formula	system	functional	remark	reaction energy (each species adsorbed separately) [eV]
conversion of the ring species cyclo[C(CHC)CCHCHCH]* to cyclo[C(CHC)CCCHCH]* with release of H* onto Ru(0001)	-	RPBE//rev-vdW-DF2	not checked against measurements	0.06
reaction MoO2(acac)2* → MoO2(CH3C(O)CHC(CH2)O)(acac)* + H* on Mo(321)	acac: acetylacetonate	r2SCAN+rVV10//rev-vdW-DF2	this method puts whole depositions too far uphill	-2.08